Calculated properties

CuAuSe [No. 11]
functional: r2SCAN+rVV10
formation enthalpy: -0.09 eV per atom

Mo3Fe4Si4 [No. 71]
functional: r²SCAN
formation enthalpy: -0.15 eV per atom

Zn3NiS5 [No. 31]
functional: r2SCAN+rVV10
formation enthalpy: -0.74 eV per atom

Y3GaO6 [No. 6], spin polarisation off
functional: r2SCAN+U
formation enthalpy: -3.46 eV per atom

ScCo2Sn [No. 139]
functional: r²SCAN
formation enthalpy: -0.29 eV per atom

Au2Si3Bi [P1]
functional: r²SCAN
formation enthalpy: 0.04 eV per atom

Zr5GaBi [No. 62]
functional: r²SCAN
formation enthalpy: -0.35 eV per atom

Al2MoTe4 [No. 63]
functional: r2SCAN+rVV10
formation enthalpy: -0.38 eV per atom

ZrGe3 [I4/mmm]
functional: r²SCAN
formation enthalpy: -0.20 eV per atom

Ca3ZrSe4 [No. 156]
functional: r2SCAN+rVV10
formation enthalpy: -2.03 eV per atom

FePtInO5 [P-1]
functional: r2SCAN+U
formation enthalpy: -1.32 eV per atom

Fe9F31 [No. 146]
functional: r2SCAN+U
formation enthalpy: -2.33 eV per atom